DFT results

Compound & Case & Functional & Remark & Result \\
\hline
amorphous In-Zn oxide (In:Zn = 5:1) & In atom (bonded to 6 O at 2.11 to 2.44 Å), defect-free, quenched sample 7 & r2SCAN & such values missed their lab check, which had only other elements; a learned potential made the glass & quadrupole coupling constant C_Q of ¹¹⁵In -175 MHz; quadrupolar asymmetry parameter η$_{Q}$ 0.88 \\
low-density a-InGaZnO$_{4}$ (ρ = 5.24 g/cm³) & In atom (bonded to 4 O; to 5 O without the defect; 1.73 Å from the defect) at an O vacancy with one H 3.7 Å away (charge -1; as H on metal; the missing O was bonded to 1 In and 2 Zn; the metals nearest to the vacant site are In at 1.7 Å, Zn at 1.8 Å, Zn at 1.9 Å, Zn at 2.5 Å and Zn at 3.2 Å) & LAK on r2SCAN geometries & such values missed their lab check, which had only other elements; a learned potential made the glass; metals trap two of the electrons, and in HSE06 such forms are almost never as stable as charge +1 & quadrupole coupling constant C_Q of ¹¹⁵In 336 MHz \\